Simulation summary

- Ga3Al2N4P (Cm, no. 8), +2% biaxial strain in the (010) plane: PET-OMat-S (machine-learned potential) (remark: without LO-TO splitting) ω_max(Γ) 629 cm^-1
- Pb2Be4S3Se3 (P3m1), on the lattice of Hg2Be4S3Se3: DFT-r2SCAN (remark: without LO-TO splitting) ω_max(Γ) 638 cm^-1